rutile GeO2 in P42/mnm, Ir on Ge's site, charge +1, spin 1, about D2h symmetry, nucleus: Ge with 6 O at 1.85 to 1.92 Å, 2.94 Å from the atom with the most spin, mean of 2 alike / PBEsol on HSE06 geometries / e²qQ/h of ⁷³Ge 19.6 MHz / spin-up minus spin-down electron count in the atom's Voronoi cell -0.002 electrons